Crystal & Symmetry & Case & Theory & Remark & Result \\
\hline
alpha-aluminum oxide & R-3c, No. 167 & germanium-on-aluminum substitution (Ge(Al)), charge -3, Ge relaxed off the site, no free-carrier scattering, 1e20 defects/cm³ & r²SCAN + T-matrix and Boltzmann transport & this method missed its lab check on dopants that give free carriers; the defect's scattering is probably a little low & mean phonon-defect scattering rate at 2 THz (force-constant perturbation only) 4.8 ns⁻¹; mean phonon-defect scattering rate at 3 THz (force-constant perturbation only) 37 ns⁻¹; mean phonon-defect scattering rate at 4 THz (force-constant perturbation only) 170 ns⁻¹; mean phonon-defect scattering rate at 6 THz (force-constant perturbation only) 390 ns⁻¹; mean phonon-defect scattering rate at 8 THz (force-constant perturbation only) 280 ns⁻¹; mean phonon-defect scattering rate at 12 THz (force-constant perturbation only) 300 ns⁻¹ \\
interstitial O at the asymmetric 61.9° grain boundary (1 -5 5)/(-7 -1 1) (Σ17) in bcc Mo & - & site ranked 13 of 60 from the most stable by a learned potential, 0.71 solute atoms per nm² & r²SCAN + Landauer transport & this method missed its lab check on pure metals' clean boundaries & ΔγGB (specific resistance change from the clean GB) 0.050 fΩ m²; RA 1.00 fΩ m²; mean electron reflection probability for incidence from the (1 -5 5) grain 53.4 %; mean electron reflection probability for incidence from the (-7 -1 1) grain 55.9 %; Landauer G/A 0.5454 ×10¹⁵ S/m² \\